First-principles data

K2Pt2Sn (C2/c), (101) surface
functional: r2SCAN+rVV10
work function: 3.2 eV

ScTaRu2 (Fm-3m), (110) surface
functional: DFT (r2SCAN)
surface energy: 2.5 J/m2